formula & space group & method & remark & energy relative to the composition-weighted average of MgScPt and LiScPt in their Cmcm forms [meV atom⁻¹] \\
\hline
LiMgSc$_{2}$Pt$_{2}$ & #2 & DFT (LDA) & doubtful: it includes the strain energy of another functional's geometry & -2.369 \\